At the RPBE//rev-vdW-DF2 level, the elementary step CH2C(CH)O* + * → CHC(CH)O* + H* on Ru(10-15) (remark: not checked against measurements) shows a surface reaction energy ΔE, each adsorbate in its own cell of 0.18 eV.
According to r2SCAN+rVV10//rev-vdW-DF2, the elementary step CH4* + * → CH3* + H* on Mo(321) (remark: not checked against measurements) has a surface reaction energy ΔE, each adsorbate in its own cell of -1.04 eV.